Computed values

compound	system	theory	result
CHOH adsorbed on Ru(0001) with an O precoverage of 9.8 nm⁻²	1.02 nm² cell	rev-vdW-DF2	shortest C–Ru bond length between adsorbate and surface 1.99 Å; adsorbate C–H bond length 1.10 Å; adsorbate C–O bond length 1.29 Å; adsorbate O–H bond length 1.01 Å
CH2OH* on Al/Ru-terminated RuAl(110)	-	rev-vdW-DF2	shortest C–Ru bond length between adsorbate and surface 2.12 Å; shortest C–Al bond length between adsorbate and surface 2.50 Å; shortest H–Ru bond length between adsorbate and surface 1.86 Å; shortest O–Al bond length between adsorbate and surface 2.05 Å; longest intra-adsorbate C-H bond length 1.19 Å; adsorbate C–O bond length 1.51 Å